Calculated properties

Formula  System  Method  Remark  ICOHP(Cl-Hf), mean for added Cl bonded to 1 Hf [eV]  avg. Cl-Hf bond order from ICOBI, added Cl on 1 Hf
initially clean monoclinic HfO$_2$($\bar{1}$11) with 6.9 HCl per nm² adsorbed  1.31 nm² surface cell  r²SCAN+rVV10  a rebuilt layer, which a real surface needn't reach; from a provisional projection  -3.88  0.61